Relaxed structures from a DFT study of the reaction O-H* + Ga(iPr)3 → O-Ga(iPr)2* + C3H8 (first ligand exchange) on hydroxylated β-Ga2O3(010), with 5.8 terminal OH and 5.8 bridging OH per nm²

They can include metastable forms and reference structures, such as a clean host or a free molecule. Learned potentials proposed many of the starting structures, and made any amorphous part.

A slab (Ga48H32O88), relaxed in r2SCAN+rVV10 with the first 64 atoms held:
168
Lattice="11.595 0 0 -2.9132 11.8541 0 0 0 30" pbc="T T F"
H 0.086 2.013 6
H 5.876 2.017 6.003
H 3.481 5.823 6.08
H 9.279 5.826 6.08
H 0.776 6.104 6.14
H 6.575 6.106 6.142
H 3.143 9.469 6.338
H 8.938 9.467 6.337
O 2.661 6.245 6.366
O 8.458 6.245 6.366
O -0.102 5.953 6.536
O 5.697 5.956 6.538
O 8.56 10.249 6.75
O 2.764 10.25 6.752
O -0.211 1.915 6.909
O 5.583 1.913 6.912
H -0.789 7.461 7.334
H 5.008 7.463 7.335
H 4.661 0.448 7.402
H 10.461 0.448 7.402
H -1.98 11.414 7.382
H 3.818 11.414 7.382
H 4.384 3.201 7.571
H 10.173 3.206 7.567
Ga 0.117 4.928 8.009
Ga 5.914 4.929 8.009
Ga 2.827 6.977 7.999
Ga 8.624 6.977 8
O 1.466 0.061 8.066
O 7.262 0.062 8.067
O -1.32 7.886 8.054
O 4.476 7.888 8.054
O 1.3 11.826 8.138
O 7.098 11.827 8.137
O 1.547 3.789 8.156
O 7.344 3.789 8.156
O 4.306 3.982 8.152
O 10.102 3.982 8.155
O 1.374 8.075 8.206
O 7.172 8.075 8.206
Ga 1.709 9.922 8.244
Ga 7.506 9.922 8.244
Ga 1.116 1.959 8.26
Ga 6.912 1.959 8.261
Ga 2.921 4.041 9.534
Ga 8.717 4.042 9.535
Ga 4.236 1.048 9.644
Ga 10.034 1.049 9.644
O 2.686 2.036 9.598
O 8.483 2.036 9.598
O 0.06 5.902 9.586
O 5.857 5.903 9.587
O 2.857 5.961 9.554
O 8.654 5.961 9.554
Ga -0.03 7.827 9.558
Ga 5.768 7.827 9.558
O 0.17 9.834 9.603
O 5.967 9.835 9.604
Ga -1.381 10.825 9.586
Ga 4.416 10.825 9.586
O 2.834 9.941 9.747
O 8.632 9.941 9.747
O 0.026 1.931 9.768
O 5.823 1.93 9.769
O 4.151 3.981 11.047
O -1.291 7.876 11.042
O 4.505 7.882 11.039
O 7.341 3.847 11.136
O 1.541 3.851 11.132
O 9.949 3.982 11.051
Ga -0.035 4.847 11.081
Ga 5.765 4.838 11.07
Ga 2.899 7.004 11.071
Ga 8.695 7.001 11.072
O 1.331 8.012 11.142
O 7.127 8.012 11.138
O 4.275 0.048 11.188
O 10.075 0.046 11.185
Ga 1.329 1.874 11.214
Ga 7.126 1.871 11.222
Ga 1.551 9.991 11.215
Ga 7.344 9.989 11.209
O -1.404 11.818 11.151
O 4.395 11.815 11.157
Ga 8.792 4.041 12.574
Ga 2.983 4.051 12.56
O 0.047 5.897 12.594
O 5.846 5.9 12.573
O 2.816 5.967 12.592
O 8.614 5.959 12.591
Ga -0.124 7.813 12.57
Ga 5.668 7.817 12.566
O 0.096 9.797 12.646
O 5.885 9.804 12.644
Ga 4.357 1.066 12.73
Ga 10.148 1.061 12.725
O 0.165 1.931 12.742
O 5.974 1.921 12.748
O 2.777 2.062 12.651
O 8.575 2.058 12.656
O 8.503 9.938 12.74
Ga -1.476 10.801 12.694
Ga 4.316 10.816 12.714
O 2.706 9.942 12.751
O 4.29 4.003 14.001
O 10.09 3.988 14.016
O -1.417 7.866 14.013
O 4.376 7.853 14.017
Ga 0.072 4.889 14.128
Ga 5.881 4.885 14.09
Ga 2.793 6.963 14.138
Ga 8.596 6.972 14.125
O 10.077 0.03 14.247
Ga 1.418 1.903 14.224
O 1.639 3.914 14.16
O 7.435 3.901 14.182
O 1.238 7.95 14.179
O 7.035 7.952 14.151
Ga 1.439 9.96 14.238
Ga 7.232 9.954 14.221
O -1.418 11.827 14.229
O 4.273 0.035 14.253
Ga 7.229 1.899 14.262
O 4.37 11.83 14.265
Ga 3.197 3.998 15.51
Ga -0.32 7.847 15.541
Ga 5.491 7.85 15.529
O 2.783 2.161 15.619
O 8.627 2.16 15.624
Ga 9.008 4.012 15.551
O 0.076 5.948 15.649
O 8.63 5.911 15.645
O 5.89 5.954 15.605
O 0.032 9.706 15.602
O 5.839 9.695 15.584
O 0.103 1.959 15.732
O 5.845 1.958 15.662
O 2.845 5.89 15.673
O 2.736 9.907 15.748
O 8.535 9.89 15.744
Ga 4.223 1.037 15.81
Ga 10.051 1.03 15.807
Ga -1.415 10.809 15.773
Ga 4.395 10.804 15.81
H 5.775 2.744 16.236
H 5.441 5.468 16.336
H 0.671 1.597 16.445
H -0.427 5.463 16.363
H 3.373 6.398 16.358
H 9.138 6.402 16.354
H 7.986 10.321 16.444
H 2.202 10.313 16.47
O 4.52 4.033 16.861
O 10.098 4.29 17.018
O 4.427 7.521 17.014
O -1.409 7.564 17.009
O 4.396 0.004 17.281
H -1.867 8.345 17.33
O -1.407 11.822 17.283
O 7.326 11.847 17.283
H 10.51 3.499 17.374
H 4.047 8.298 17.433
O 4.587 11.526 17.445
H 6.715 0.152 17.731
H -2.254 11.732 17.745
H 0.615 11.736 17.697
H 6.438 11.701 17.663
H 4.223 4.034 17.775

A slab (C6Ga49H45O88), relaxed in r2SCAN+rVV10 with the first 64 atoms held:
188
Lattice="11.595 0 0 -2.9132 11.8541 0 0 0 30" pbc="T T F"
H 0.086 2.013 6
H 5.876 2.017 6.003
H 3.481 5.823 6.08
H 9.279 5.826 6.08
H 0.776 6.104 6.14
H 6.575 6.106 6.142
H 3.143 9.469 6.338
H 8.938 9.467 6.337
O 2.661 6.245 6.365
O 8.458 6.245 6.366
O -0.102 5.953 6.536
O 5.697 5.956 6.537
O 2.764 10.25 6.752
O 8.56 10.249 6.75
O -0.211 1.915 6.909
O 5.583 1.913 6.912
H -0.789 7.461 7.335
H 5.008 7.463 7.335
H 4.661 0.448 7.402
H 10.461 0.448 7.402
H -1.98 11.414 7.382
H 3.818 11.414 7.382
H 4.384 3.201 7.571
H 10.173 3.206 7.567
Ga 0.117 4.928 8.009
Ga 5.914 4.929 8.009
Ga 2.827 6.977 7.999
Ga 8.624 6.977 8
O 1.466 0.061 8.066
O 7.263 0.061 8.067
O -1.32 7.886 8.054
O 4.477 7.888 8.054
O 1.3 11.826 8.139
O 7.098 11.827 8.137
O 1.547 3.789 8.156
O 7.344 3.789 8.156
O 4.306 3.982 8.152
O 10.102 3.982 8.155
O 1.374 8.075 8.207
O 7.172 8.075 8.207
Ga 1.709 9.922 8.244
Ga 7.506 9.922 8.243
Ga 1.116 1.959 8.26
Ga 6.912 1.959 8.261
Ga 2.921 4.041 9.534
Ga 8.717 4.042 9.535
Ga 4.236 1.048 9.645
Ga 10.034 1.049 9.644
O 2.686 2.036 9.598
O 8.483 2.036 9.598
O 0.06 5.902 9.586
O 5.857 5.903 9.587
O 2.857 5.961 9.554
O 8.654 5.961 9.555
Ga -0.029 7.827 9.558
Ga 5.768 7.827 9.558
O 0.17 9.835 9.603
O 5.967 9.835 9.604
Ga -1.381 10.825 9.586
Ga 4.416 10.825 9.586
O 2.834 9.941 9.747
O 8.632 9.941 9.747
O 0.026 1.931 9.768
O 5.823 1.93 9.769
O 4.15 3.979 11.046
O 9.948 3.979 11.048
O -1.294 7.88 11.041
O 4.504 7.88 11.04
O 1.54 3.847 11.133
O 7.34 3.848 11.132
Ga -0.035 4.839 11.068
Ga 5.763 4.837 11.069
Ga 2.897 7.003 11.073
Ga 8.694 7.002 11.074
O 1.33 8.014 11.14
O 7.127 8.015 11.139
O 4.276 0.046 11.187
O 10.073 0.049 11.189
Ga 1.33 1.87 11.219
Ga 7.128 1.868 11.22
Ga 1.55 9.992 11.217
Ga 7.346 9.993 11.21
O -1.401 11.815 11.155
O 4.396 11.813 11.158
Ga 2.987 4.042 12.561
Ga 8.782 4.043 12.563
O 0.05 5.904 12.569
O 5.847 5.901 12.569
O 2.812 5.959 12.59
O 8.614 5.961 12.594
Ga -0.128 7.82 12.567
Ga 5.668 7.816 12.565
O 5.885 9.801 12.649
Ga 4.356 1.063 12.731
Ga 10.151 1.062 12.736
O 0.175 1.916 12.745
O 5.972 1.924 12.74
O 2.778 2.058 12.655
O 8.576 2.059 12.659
O 0.09 9.796 12.652
O 2.709 9.937 12.75
O 8.503 9.942 12.745
Ga -1.477 10.809 12.703
Ga 4.316 10.817 12.716
O 4.295 4.013 13.999
O 10.093 4.002 14
O -1.414 7.841 14.026
O 4.378 7.845 14.018
Ga 0.086 4.885 14.082
Ga 5.883 4.896 14.091
Ga 2.798 6.949 14.139
Ga 8.593 6.958 14.14
O 4.259 0.027 14.243
O 1.642 3.905 14.165
O 7.44 3.914 14.168
O 1.248 7.946 14.172
O 7.036 7.942 14.158
Ga 1.458 9.958 14.249
Ga 7.222 9.954 14.221
O 10.064 0.03 14.26
Ga 1.42 1.897 14.254
Ga 7.209 1.899 14.259
O -1.441 11.823 14.262
O 4.363 11.83 14.266
Ga 3.218 3.989 15.517
Ga 9.015 3.995 15.518
Ga -0.291 7.829 15.533
Ga 5.483 7.85 15.534
O 0.034 1.961 15.645
O 5.818 1.992 15.624
O 2.794 2.156 15.623
O 8.586 2.167 15.635
O 0.112 5.938 15.607
O 5.902 5.957 15.616
O 0.03 9.68 15.591
O 5.832 9.694 15.589
O 2.853 5.879 15.674
O 8.654 5.886 15.678
O 8.526 9.866 15.726
Ga 4.227 1.008 15.825
Ga 10.011 1.03 15.821
O 2.721 9.924 15.774
Ga -1.42 10.759 15.761
Ga 4.382 10.802 15.816
H -0.012 2.732 16.24
H 5.748 2.772 16.207
H -0.34 5.448 16.336
H 5.445 5.468 16.342
H 3.382 6.391 16.359
H 9.183 6.393 16.363
H 7.995 10.273 16.449
H 2.187 10.436 16.46
O 10.339 4.037 16.869
O 4.537 4.054 16.868
O -1.349 7.489 17.023
O 4.409 7.52 17.013
O 1.502 11.785 17.224
O 10.285 0.01 17.296
H 3.977 8.291 17.393
O -1.39 11.485 17.442
O 4.605 11.578 17.425
H -1.679 8.255 17.498
H 6.702 0.165 17.695
H 6.505 11.699 17.709
H -2.257 11.836 17.711
H 4.234 3.997 17.779
H 10.042 4.044 17.783
H 2.213 2.556 18.015
H 0.462 9.076 18.296
Ga 0.271 11.544 18.614
H 4.807 2.208 18.87
H 2.725 9.841 19.042
H 0.945 1.941 19.058
C 1.965 2.337 19.059
C 0.547 9.68 19.209
H 1.943 3.286 19.611
C 2.965 1.358 19.676
C 4.34 2.009 19.841
H -1.519 9.302 19.826
C 1.966 9.504 19.755
H 2.178 8.456 20
C -0.499 9.199 20.21
H 5.035 1.368 20.391
H 4.275 2.961 20.384
H -0.353 8.144 20.473
H 2.6 1.079 20.671
H 2.113 10.081 20.675
H -0.449 9.773 21.14

A slab (C6Ga49H45O88), relaxed in r2SCAN+rVV10 with the first 64 atoms held:
188
Lattice="11.595 0 0 -2.9132 11.8541 0 0 0 30" pbc="T T F"
H 0.086 2.013 6
H 5.876 2.017 6.003
H 3.481 5.823 6.08
H 9.279 5.826 6.08
H 0.776 6.104 6.14
H 6.575 6.106 6.142
H 3.143 9.469 6.338
H 8.938 9.467 6.337
O 2.661 6.245 6.365
O 8.458 6.245 6.366
O -0.102 5.953 6.536
O 5.697 5.956 6.537
O 2.764 10.25 6.752
O 8.56 10.249 6.75
O -0.211 1.915 6.909
O 5.583 1.913 6.912
H -0.789 7.461 7.335
H 5.008 7.463 7.335
H 4.661 0.448 7.402
H 10.461 0.448 7.402
H -1.98 11.414 7.382
H 3.818 11.414 7.382
H 4.384 3.201 7.571
H 10.173 3.206 7.567
Ga 0.117 4.928 8.009
Ga 5.914 4.929 8.009
Ga 2.827 6.977 7.999
Ga 8.624 6.977 8
O 1.466 0.061 8.066
O 7.263 0.061 8.067
O -1.32 7.886 8.054
O 4.477 7.888 8.054
O 1.3 11.826 8.139
O 7.098 11.827 8.137
O 1.547 3.789 8.156
O 7.344 3.789 8.156
O 4.306 3.982 8.152
O 10.102 3.982 8.155
O 1.374 8.075 8.207
O 7.172 8.075 8.207
Ga 1.709 9.922 8.244
Ga 7.506 9.922 8.243
Ga 1.116 1.959 8.26
Ga 6.912 1.959 8.261
Ga 2.921 4.041 9.534
Ga 8.717 4.042 9.535
Ga 4.236 1.048 9.645
Ga 10.034 1.049 9.644
O 2.686 2.036 9.598
O 8.483 2.036 9.598
O 0.06 5.902 9.586
O 5.857 5.903 9.587
O 2.857 5.961 9.554
O 8.654 5.961 9.555
Ga -0.029 7.827 9.558
Ga 5.768 7.827 9.558
O 0.17 9.835 9.603
O 5.967 9.835 9.604
Ga -1.381 10.825 9.586
Ga 4.416 10.825 9.586
O 2.834 9.941 9.747
O 8.632 9.941 9.747
O 0.026 1.931 9.768
O 5.823 1.93 9.769
O 4.15 3.98 11.046
O 9.949 3.978 11.048
O -1.294 7.881 11.039
O 4.504 7.881 11.039
O 1.54 3.847 11.133
O 7.34 3.847 11.131
Ga -0.036 4.839 11.069
Ga 5.763 4.837 11.069
Ga 2.897 7.004 11.073
Ga 8.694 7.004 11.072
O 1.329 8.015 11.14
O 7.128 8.017 11.14
O 4.275 0.045 11.185
O 10.072 0.048 11.189
Ga 1.331 1.868 11.219
Ga 7.128 1.868 11.219
Ga 1.55 9.991 11.217
Ga 7.347 9.993 11.212
O -1.401 11.812 11.159
O 4.396 11.813 11.158
Ga 2.984 4.043 12.561
Ga 8.783 4.041 12.562
O 0.048 5.905 12.569
O 5.847 5.904 12.569
O 2.812 5.961 12.59
O 8.611 5.958 12.588
Ga -0.129 7.821 12.565
Ga 5.667 7.819 12.565
O 5.886 9.802 12.65
Ga 4.355 1.064 12.727
Ga 10.151 1.06 12.736
O 0.176 1.911 12.747
O 5.971 1.923 12.737
O 2.777 2.059 12.653
O 8.577 2.058 12.659
O 0.089 9.797 12.655
O 8.503 9.947 12.749
Ga -1.476 10.813 12.716
Ga 4.315 10.815 12.716
O 2.708 9.935 12.751
O 4.294 4.014 13.995
O 10.095 4.004 13.999
O -1.42 7.839 14.017
O 4.375 7.849 14.018
Ga 0.085 4.893 14.087
Ga 5.883 4.896 14.09
Ga 2.796 6.95 14.14
Ga 8.588 6.951 14.135
O 4.26 0.024 14.236
O 1.638 3.91 14.163
O 7.437 3.911 14.163
O 1.245 7.945 14.173
O 7.036 7.945 14.161
Ga 1.451 9.955 14.248
Ga 7.226 9.955 14.225
O 10.064 0.03 14.262
Ga 1.417 1.899 14.256
Ga 7.208 1.9 14.256
O -1.438 11.822 14.28
O 4.363 11.831 14.265
Ga 3.22 3.989 15.515
Ga 9.014 3.995 15.515
Ga -0.308 7.831 15.53
Ga 5.483 7.852 15.533
O 5.823 1.987 15.625
O 2.795 2.159 15.607
O 8.586 2.168 15.635
O 0.109 5.946 15.617
O 5.898 5.96 15.612
O 0.029 9.675 15.597
O 5.831 9.698 15.59
O 0.037 1.961 15.654
O 2.855 5.878 15.675
O 8.645 5.876 15.668
O 8.531 9.873 15.738
Ga 4.229 1.01 15.81
Ga 10.013 1.032 15.82
O 2.714 9.937 15.78
Ga -1.407 10.769 15.793
Ga 4.381 10.807 15.816
H -0.025 2.743 16.235
H 5.734 2.778 16.192
H -0.347 5.449 16.339
H 5.448 5.467 16.341
H 9.183 6.399 16.346
H 3.379 6.39 16.361
H 7.992 10.286 16.452
H 2.175 10.42 16.473
O 10.345 4.041 16.864
O 4.553 4.05 16.854
O -1.422 7.496 16.986
O 4.411 7.527 17.013
O 1.437 11.819 17.241
O 10.273 0.01 17.297
H -1.871 8.269 17.339
H 3.992 8.3 17.401
O 4.591 11.581 17.427
O -1.432 11.44 17.5
H 6.691 0.177 17.69
H 6.491 11.703 17.708
H -2.319 11.773 17.731
H 4.264 3.937 17.765
H 10.057 4.028 17.78
H 2.558 2.501 18.046
H 1.295 9.146 18.365
Ga 3.098 0.123 18.628
H -0.36 8.871 18.894
C 2.62 2.015 19.028
H 0.447 1.743 19.076
C 0.632 9.164 19.238
H 4.701 2.603 19.418
C 1.253 2.144 19.699
H 2.78 10.871 19.704
C 3.704 2.699 19.863
H 1.006 3.193 19.911
H 0.984 8.383 19.925
C 0.637 10.536 19.905
H 3.499 3.769 20.01
C 2.02 10.838 20.491
H 1.223 1.612 20.655
H -0.096 10.533 20.72
H 3.766 2.26 20.862
H 2.052 11.795 21.019
H 2.329 10.061 21.201

A slab (C6Ga49H45O88), relaxed in r2SCAN+rVV10 with the first 64 atoms held:
188
Lattice="11.595 0 0 -2.9132 11.8541 0 0 0 30" pbc="T T F"
H 0.086 2.013 6
H 5.876 2.017 6.003
H 3.481 5.823 6.08
H 9.279 5.826 6.08
H 0.776 6.104 6.14
H 6.575 6.106 6.142
H 3.143 9.469 6.338
H 8.938 9.467 6.337
O 2.661 6.245 6.365
O 8.458 6.245 6.366
O -0.102 5.953 6.536
O 5.697 5.956 6.537
O 2.764 10.25 6.752
O 8.56 10.249 6.75
O -0.211 1.915 6.909
O 5.583 1.913 6.912
H -0.789 7.461 7.335
H 5.008 7.463 7.335
H 4.661 0.448 7.402
H 10.461 0.448 7.402
H -1.98 11.414 7.382
H 3.818 11.414 7.382
H 4.384 3.201 7.571
H 10.173 3.206 7.567
Ga 0.117 4.928 8.009
Ga 5.914 4.929 8.009
Ga 2.827 6.977 7.999
Ga 8.624 6.977 8
O 1.466 0.061 8.066
O 7.263 0.061 8.067
O -1.32 7.886 8.054
O 4.477 7.888 8.054
O 1.3 11.826 8.139
O 7.098 11.827 8.137
O 1.547 3.789 8.156
O 7.344 3.789 8.156
O 4.306 3.982 8.152
O 10.102 3.982 8.155
O 1.374 8.075 8.207
O 7.172 8.075 8.207
Ga 1.709 9.922 8.244
Ga 7.506 9.922 8.243
Ga 1.116 1.959 8.26
Ga 6.912 1.959 8.261
Ga 2.921 4.041 9.534
Ga 8.717 4.042 9.535
Ga 4.236 1.048 9.645
Ga 10.034 1.049 9.644
O 2.686 2.036 9.598
O 8.483 2.036 9.598
O 0.06 5.902 9.586
O 5.857 5.903 9.587
O 2.857 5.961 9.554
O 8.654 5.961 9.555
Ga -0.029 7.827 9.558
Ga 5.768 7.827 9.558
O 0.17 9.835 9.603
O 5.967 9.835 9.604
Ga -1.381 10.825 9.586
Ga 4.416 10.825 9.586
O 2.834 9.941 9.747
O 8.632 9.941 9.747
O 0.026 1.931 9.768
O 5.823 1.93 9.769
O 4.15 3.979 11.047
O 9.948 3.98 11.048
O -1.293 7.881 11.041
O 4.504 7.879 11.04
O 1.541 3.848 11.133
O 7.34 3.848 11.132
Ga -0.035 4.839 11.069
Ga 5.763 4.837 11.069
Ga 2.897 7.002 11.073
Ga 8.695 7.003 11.074
O 1.33 8.014 11.141
O 7.127 8.014 11.14
O 4.276 0.045 11.186
O 10.073 0.048 11.188
Ga 1.33 1.87 11.219
Ga 7.129 1.868 11.219
Ga 1.551 9.991 11.217
Ga 7.346 9.992 11.211
O -1.401 11.815 11.155
O 4.397 11.813 11.158
Ga 2.986 4.043 12.562
Ga 8.781 4.044 12.563
O 0.05 5.905 12.569
O 5.847 5.9 12.571
O 2.812 5.96 12.592
O 8.614 5.963 12.594
Ga -0.128 7.821 12.568
Ga 5.668 7.815 12.566
O 5.885 9.799 12.649
Ga 4.356 1.064 12.728
Ga 10.151 1.063 12.734
O 0.174 1.918 12.742
O 5.971 1.925 12.738
O 2.777 2.059 12.654
O 8.576 2.06 12.659
O 0.09 9.796 12.653
O 2.709 9.936 12.75
O 8.503 9.94 12.745
Ga -1.477 10.808 12.703
Ga 4.317 10.816 12.716
O 4.292 4.012 14.002
O 10.092 4.006 14
O -1.413 7.842 14.028
O 4.379 7.843 14.02
Ga 0.085 4.887 14.083
Ga 5.881 4.893 14.093
Ga 2.798 6.949 14.141
Ga 8.594 6.957 14.141
O 4.26 0.028 14.239
O 1.64 3.906 14.165
O 7.441 3.917 14.167
O 1.249 7.947 14.174
O 7.036 7.94 14.162
Ga 1.458 9.959 14.249
Ga 7.224 9.953 14.222
O 10.063 0.029 14.257
Ga 1.417 1.897 14.253
Ga 7.209 1.9 14.257
O -1.442 11.823 14.259
O 4.363 11.831 14.265
Ga 3.214 3.985 15.52
Ga 9.015 3.996 15.518
Ga -0.291 7.834 15.535
Ga 5.486 7.849 15.535
O 0.028 1.965 15.639
O 5.818 1.997 15.618
O 2.791 2.152 15.621
O 8.584 2.168 15.635
O 0.113 5.941 15.606
O 5.899 5.951 15.621
O 0.03 9.684 15.594
O 5.833 9.694 15.588
O 2.855 5.878 15.676
O 8.655 5.887 15.682
O 8.529 9.867 15.727
Ga 4.23 1.011 15.818
Ga 10.009 1.029 15.816
O 2.719 9.926 15.775
Ga -1.418 10.765 15.764
Ga 4.382 10.801 15.815
H -0.036 2.746 16.221
H 5.752 2.769 16.211
H -0.334 5.452 16.338
H 5.443 5.468 16.35
H 3.381 6.389 16.362
H 9.185 6.392 16.367
H 7.996 10.271 16.45
H 2.184 10.436 16.463
O 4.522 4.039 16.883
O 10.345 4.037 16.864
O -1.34 7.494 17.03
O 4.414 7.523 17.015
O 1.499 11.791 17.221
O 10.278 0.012 17.292
H 3.991 8.298 17.398
O -1.407 11.524 17.429
O 4.6 11.575 17.425
H -1.669 8.261 17.507
H 0.632 0.014 17.683
H 6.691 0.151 17.696
H 6.497 11.703 17.706
H 4.204 3.951 17.786
H 10.06 4.013 17.78
H 1.774 2.502 17.859
H 0.383 9.227 18.448
Ga 0.245 11.692 18.61
C 1.737 2.408 18.947
H 0.787 1.92 19.194
H 3.849 2.152 19.238
H 2.638 9.945 19.245
C 0.453 9.868 19.34
H 1.694 3.415 19.385
C 2.924 1.611 19.491
H -1.646 9.584 19.89
C 1.843 9.671 19.946
H 2.008 8.629 20.246
C -0.646 9.457 20.316
H -0.549 8.405 20.613
H 1.977 10.285 20.843
C 2.845 1.492 21.013
H -0.607 10.054 21.231
H 1.95 0.94 21.317
H 3.707 0.967 21.432
H 2.792 2.476 21.493

A slab (C6Ga49H45O88), relaxed in r2SCAN+rVV10 with the first 64 atoms held:
188
Lattice="11.595 0 0 -2.9132 11.8541 0 0 0 30" pbc="T T F"
H 0.086 2.013 6
H 5.876 2.017 6.003
H 3.481 5.823 6.08
H 9.279 5.826 6.08
H 0.776 6.104 6.14
H 6.575 6.106 6.142
H 3.143 9.469 6.338
H 8.938 9.467 6.337
O 2.661 6.245 6.366
O 8.458 6.245 6.366
O -0.102 5.953 6.536
O 5.697 5.956 6.538
O 8.56 10.249 6.75
O 2.764 10.25 6.752
O -0.211 1.915 6.909
O 5.583 1.913 6.912
H -0.789 7.461 7.334
H 5.008 7.463 7.335
H 4.661 0.448 7.402
H 10.461 0.448 7.402
H -1.98 11.414 7.382
H 3.818 11.414 7.382
H 4.384 3.201 7.571
H 10.173 3.206 7.567
Ga 0.117 4.928 8.009
Ga 5.914 4.929 8.009
Ga 2.827 6.977 7.999
Ga 8.624 6.977 8
O 1.466 0.061 8.066
O 7.262 0.062 8.067
O -1.32 7.886 8.054
O 4.476 7.888 8.054
O 1.3 11.826 8.138
O 7.098 11.827 8.137
O 1.547 3.789 8.156
O 7.344 3.789 8.156
O 4.306 3.982 8.152
O 10.102 3.982 8.155
O 1.374 8.075 8.206
O 7.172 8.075 8.206
Ga 1.709 9.922 8.244
Ga 7.506 9.922 8.244
Ga 1.116 1.959 8.26
Ga 6.912 1.959 8.261
Ga 2.921 4.041 9.534
Ga 8.717 4.042 9.535
Ga 4.236 1.048 9.644
Ga 10.034 1.049 9.644
O 2.686 2.036 9.598
O 8.483 2.036 9.598
O 0.06 5.902 9.586
O 5.857 5.903 9.587
O 2.857 5.961 9.554
O 8.654 5.961 9.554
Ga -0.03 7.827 9.558
Ga 5.768 7.827 9.558
O 0.17 9.834 9.603
O 5.967 9.835 9.604
Ga -1.381 10.825 9.586
Ga 4.416 10.825 9.586
O 2.834 9.941 9.747
O 8.632 9.941 9.747
O 0.026 1.931 9.768
O 5.823 1.93 9.769
O 4.151 3.979 11.048
O 9.948 3.979 11.046
O -1.294 7.88 11.039
O 4.503 7.881 11.04
O 1.543 3.848 11.132
O 7.338 3.847 11.132
Ga -0.035 4.837 11.069
Ga 5.762 4.839 11.069
Ga 2.896 7.002 11.073
Ga 8.694 7.003 11.073
O 1.329 8.015 11.139
O 7.127 8.015 11.141
O 4.275 0.048 11.189
O 10.074 0.046 11.186
Ga 1.331 1.869 11.219
Ga 7.128 1.869 11.22
Ga 1.548 9.992 11.21
Ga 7.349 9.992 11.217
O -1.401 11.813 11.157
O 4.397 11.813 11.156
Ga 2.984 4.043 12.562
Ga 8.784 4.041 12.561
O 0.049 5.902 12.569
O 5.847 5.905 12.569
O 2.816 5.961 12.593
O 8.609 5.959 12.59
Ga -0.13 7.817 12.565
Ga 5.668 7.821 12.566
O 0.088 9.801 12.649
Ga 4.353 1.062 12.736
Ga 10.153 1.063 12.73
O 0.174 1.923 12.739
O 5.973 1.915 12.745
O 2.778 2.06 12.659
O 8.575 2.058 12.653
O 5.887 9.797 12.654
O 2.705 9.942 12.746
Ga -1.482 10.817 12.716
Ga 4.32 10.81 12.707
O 8.506 9.937 12.75
O 4.295 4.004 13.999
O 10.093 4.012 13.997
O -1.422 7.846 14.016
O 4.383 7.841 14.024
Ga 0.085 4.898 14.093
Ga 5.883 4.886 14.082
Ga 8.595 6.947 14.14
Ga 2.794 6.958 14.139
O 10.057 0.026 14.242
O 1.641 3.915 14.169
O 7.438 3.906 14.161
O 1.237 7.943 14.159
O 7.046 7.946 14.175
Ga 1.426 9.953 14.222
Ga 7.251 9.958 14.247
O 4.266 0.029 14.26
Ga 1.41 1.9 14.258
Ga 7.216 1.898 14.255
O -1.435 11.83 14.266
O 4.358 11.822 14.266
Ga 3.216 3.996 15.516
Ga 9.017 3.986 15.516
Ga 5.505 7.829 15.531
Ga -0.318 7.852 15.533
O 0.023 1.988 15.626
O 5.829 1.965 15.646
O 2.788 2.167 15.634
O 8.59 2.157 15.617
O 5.91 5.938 15.608
O 0.103 5.96 15.617
O 0.033 9.695 15.589
O 5.829 9.68 15.597
O 2.857 5.886 15.677
O 8.653 5.874 15.674
O 2.732 9.862 15.725
Ga 4.214 1.031 15.82
Ga 10.026 1.009 15.82
O 8.517 9.928 15.775
Ga -1.414 10.806 15.817
Ga 4.382 10.763 15.772
H 5.773 2.742 16.233
H -0.063 2.778 16.195
H 5.458 5.447 16.336
H -0.35 5.469 16.345
H 3.391 6.394 16.36
H 9.181 6.39 16.359
H 2.197 10.26 16.449
H 7.979 10.402 16.474
O 4.543 4.039 16.867
O 10.347 4.047 16.86
O -1.403 7.525 17.005
O 4.444 7.489 17.019
O 7.256 11.812 17.247
O 4.479 0.011 17.296
H -1.861 8.294 17.359
O -1.205 11.577 17.429
H 4.08 8.258 17.464
O 4.366 11.485 17.453
H 0.889 0.162 17.694
H 0.7 11.704 17.712
H 3.477 11.799 17.699
H 10.059 3.932 17.77
H 4.249 4.039 17.781
H 8.351 2.43 18.157
H 6.665 8.903 18.17
Ga 8.901 0.039 18.619
H 8.097 9.657 18.874
C 8.482 1.917 19.12
C 7.108 9.254 19.108
H 6.322 1.635 19.347
H 10.59 2.483 19.344
H 4.294 9.388 19.319
H 7.245 8.375 19.749
C 6.218 10.302 19.779
C 7.174 2.042 19.9
C 9.639 2.565 19.881
H 6.94 3.089 20.133
H 9.456 3.629 20.088
C 4.873 9.707 20.192
H 4.253 10.424 20.736
H 6.726 10.647 20.688
H 5.001 8.825 20.83
H 7.227 1.509 20.855
H 9.788 2.085 20.853
